DFT results

When RaSr3 (Pm-3m) is calculated with r²SCAN, the density is 3.33 g/cm³ and the Fermi-level density of states is 1.03 per eV per atom. When Li2AlSi (F-43m) is calculated with r²SCAN, the density is 1.92 g/cm³, the decomposition energy ΔEd (compound minus competing phases) is 212 meV atom⁻¹, the energy of cohesion is 2.90 eV atom⁻¹ and the Fermi-level density of states is 0.57 per eV per atom. When alpha-Ga2O3 (R-3c) is calculated with r²SCAN, the density is 6.46 g/cm³, the decomposition energy ΔEd (compound minus competing phases) is 18 meV atom⁻¹ and the energy of cohesion is 4.91 eV atom⁻¹. Experimentally, Ga2O3 (R-3c) has a density of 6.44 g/cm³ (α, X-ray density). Experimentally, Ga2O3 (β, monoclinic, C2/m) has a cohesive energy of 4.9031 eV per atom (0 K). When Li2NiCoO4 (P2/c) is calculated with r2SCAN+U, the density is 4.98 g/cm³ and the decomposition energy ΔEd (compound minus competing phases) is 5 meV atom⁻¹.